DFT results

formula & space group & system & method & remark & result \\
\hline
monoclinic Ag$_2$O$_7$P$_2$ & C2/m & - & N12 & - & density of states within about 0.4 eV of the Fermi energy 0.323 states/eV per atom \\
Zr5NbC2N4 & P-6m2 & - & hybrid DFT (HSE06) & - & density of states within about 0.4 eV of the Fermi energy 0.190 states/eV per atom \\
cubic Cu$_4$NiTa & F$\bar{4}$3m & - & DFT-LDA & - & density of states within about 0.4 eV of the Fermi energy 0.492 states/eV per atom \\
orthorhombic HfIn$_3$Nb$_2$Ti$_6$ & Cmmm & +2.4% (001) biaxial strain & HSE12+SOC & - & density of states within about 0.4 eV of the Fermi energy 0.622 states/eV per atom; energy relative to the unstrained structure 12.17 meV/atom; mean in-plane normal stress in the tension-positive convention 4.251 GPa \\
Pt10GaSn & P-1 & - & HSEsol & - & density of states within about 0.4 eV of the Fermi energy 0.560 states/eV per atom; ΔH$_{mix}$ relative to Pt$_5$Sn (C2/m) and Pt$_5$Ga (C2/m) 3.574 meV/atom \\
tetragonal ordered W$_{0.5}$Mo$_{0.5}$Pt$_2$ & P4/mmm & - & PBEsol+SOC & - & density of states within about 0.4 eV of the Fermi energy 0.693 states/eV per atom \\
AgCuAl4 & P4/mcc & on the lattice of IrCuAl4 & DFT (r2SCAN) & - & density of states within about 0.4 eV of the Fermi energy 0.321 states/eV per atom \\
tetragonal ordered FeSi$_{0.5}$Ge$_{0.5}$ & P4/mmm & - & sX-LDA & - & density of states within about 0.4 eV of the Fermi energy 0.130 states/eV per atom \\
SrAgBr6 & P-1 & - & SOGGA & - & density of states within about 0.4 eV of the Fermi energy 0.324 states/eV per atom \\
monoclinic MgMoSe$_4$ & P2/c & - & DFT (PBEsol) & - & density of states within about 0.4 eV of the Fermi energy 0.468 states/eV per atom \\
tetragonal AlCu$_2$InNb$_8$ & P422 & - & SCAN & - & density of states within about 0.4 eV of the Fermi energy 0.822 states/eV per atom \\
tetragonal Hf$_3$Te$_2$ & I4/mmm & - & LDA (VWN) & - & density of states within about 0.4 eV of the Fermi energy 0.600 states/eV per atom \\
TaMo2 & P4/mmm & - & vdW-DF2 & - & density of states within about 0.4 eV of the Fermi energy 0.563 states/eV per atom \\
monoclinic AlCTaZr & Cm & - & DFT (r2SCAN) & - & density of states within about 0.4 eV of the Fermi energy 0.329 states/eV per atom; highest Γ-point phonon frequency of the simulation cell 652.4 cm^-1; ΔH$_{mix}$ relative to Zr$_2$AlC (R3m) and Ta$_2$AlC (R3m) 4.407 meV/atom \\
tetragonal WO$_2$ (tungsten dioxide) & I4/mmm & - & DFT-LDA & - & density of states within about 0.4 eV of the Fermi energy 1.239 states/eV per atom; highest Γ-point phonon frequency of the simulation cell 580.0 cm^-1 \\
Sc3CoPd2Ag3Zn3 & Imm2 & - & r2SCAN+rVV10 & - & density of states within about 0.4 eV of the Fermi energy 0.499 states/eV per atom; spin polarisation near the Fermi level 0.74 %; max. atomic spin moment m$_s$ 1.675 μB \\
HfGeSe4 & I41/a & +2.4% uniaxial strain along [100] & r2SCAN+D3(BJ) & - & density of states within about 0.4 eV of the Fermi energy 0.249 states/eV per atom \\
hexagonal Sb$_3$YZn$_3$ & P6$_3$/mmc & - & vdW-DF-C09 & - & density of states within about 0.4 eV of the Fermi energy 0.176 states/eV per atom \\
LiSe5S3 & P1 & - & DFT-LDA & - & density of states within about 0.4 eV of the Fermi energy 0.255 states/eV per atom; ΔH$_{mix}$ relative to LiSe$_8$ (C2/m) and LiS$_8$ (C2/m) 24.51 meV/atom \\
FeCo2Ga4 & I4/mmm & - & hybrid DFT (HSE06) & doubtful: the cells may be in different spin or electronic states, so their differences needn't come from the stated change & density of states within about 0.4 eV of the Fermi energy 0.308 states/eV per atom \\
orthorhombic Al$_3$GaMo$_4$Zr$_4$ & Amm2 & -2.4% (001) biaxial strain & DFT-LDA & - & density of states within about 0.4 eV of the Fermi energy 0.555 states/eV per atom \\
tetragonal C$_2$Ge$_3$Mo$_4$SiSr$_2$ & I4mm & - & DFT (PBEsol) & - & density of states within about 0.4 eV of the Fermi energy 0.481 states/eV per atom; G$_{Hill}$ 94.45 GPa; polycrystalline Young's modulus (Hill) 233.2 GPa; highest Γ-point phonon frequency of the simulation cell 715.5 cm^-1; ΔH$_{mix}$ relative to SrMo$_2$Si$_2$C (P4/mmm) and SrMo$_2$Ge$_2$C (P4/mmm) -0.964 meV/atom; ν$_H$ 0.234 \\
trigonal Al$_8$Sr$_3$Y & P3m1 & constrained to the Ca$_3$YAl$_8$ lattice & AM05 & - & density of states within about 0.4 eV of the Fermi energy 0.534 states/eV per atom \\
antiperovskite InNSc$_3$ & Pm$\bar{3}$m & - & HISS & - & density of states within about 0.4 eV of the Fermi energy 0.394 states/eV per atom \\